rhombohedral ordered Ge₀.₆₂₅Si₀.₃₇₅ (#160), uniaxial strain ∥ [11-20]: +1.2% by Tersoff (force field) (remark: without LO-TO splitting) → maximum zone-center phonon frequency (no LO-TO splitting) 436 cm-1
orthorhombic Zr₂Zn₃Ga (#25) by HSE06 → ΔEf -0.44 eV atom⁻¹
rhombohedral AlBN₂ (#160), +1% biaxial strain parallel to (0001) by r2SCAN (remark: without LO-TO splitting) → maximum zone-center phonon frequency (no LO-TO splitting) 1023 cm-1
tetragonal SnSi₅ (#119) by PBEsol → bulk modulus 82 GPa
tetragonal NbAuAl (#107) by PBEsol → ħω_p,c 2.996 eV, direction-averaged ρλ 12.60 10⁻¹⁶ Ω m², in-plane ρλ product 10.36 10⁻¹⁶ Ω m², ρλ figure of merit for c-axis transport 22.23 10⁻¹⁶ Ω m², total-energy difference E − E_P63/mmc -3.36 meV atom⁻¹, νH 0.334
Cu3Ge (Pm-3m) by SCAN+rVV10 → near-Fermi-level density of states (DOS, window half-width ≈ 0.2 eV) 0.298 states/eV per atom, ⟨vF⟩ 10.22 10⁵ m/s
triclinic CsHgBiBr₃Cl₃ (#1), lattice parameters set to RbHgBiBr₃Cl₃ values by PBEsol → calculated Eg (direct) 2.623 eV
CsCuSe (Cmcm), +2.4% uniaxial strain along [100], other dimensions held by optPBE-vdW (remark: without LO-TO splitting) → maximum zone-center phonon frequency (no LO-TO splitting) 309 cm-1